DFT results

Crystal  Symmetry  Method  Mean lattice thermal conductivity in r2SCAN+U at 300 K [W/(m K)]  Share of the lattice thermal conductivity that is tunnelling between modes at 300 K by the Boltzmann equation in r2SCAN+U [%]  Lattice thermal conductivity in its worst direction at 300 K by the Boltzmann equation in r2SCAN+U [W/(m K)]  Ratio of the best direction's lattice thermal conductivity to the worst's at 300 K by the Boltzmann equation in r2SCAN+U  Mean width of the phonons, as a share of their frequency, in r2SCAN+U at 300 K [%]
LiInMo3O8  P3m1  Boltzmann equation in r²SCAN+U  15.85  2  10.37  1.79  0.8